First-principles data

| Crystal | Space group | Theory | Mean Bader basin volume (Ti) [Å³] | Mean Bader basin volume (Ir) [Å³] | Mean Bader basin volume (P) [Å³] |
|---|---|---|---|---|---|
| TiIrP | P2₁/m, #11 | r2SCAN | 9.5 | 17.7 | 14.6 |